Simulation summary

| formula | case | theory | contribution of chromium 3d atomic orbitals to the molecular orbital holding the excess electron in the relaxed anion [%] | contribution of carbon 2p atomic orbitals to the molecular orbital holding the excess electron in the relaxed anion [%] | contribution of oxygen 2p atomic orbitals to the molecular orbital holding the excess electron in the relaxed anion [%] | root-mean-square radius of the excess electron's orbital at the optimized anion geometry [Å] |
|---|---|---|---|---|---|---|
| gaseous Cr(C6H6)(CO)2 | name: (benzene)dicarbonylchromium | ωB97M-V//ωB97X-D3(BJ) | 56 | 25 | 15 | 1.7 |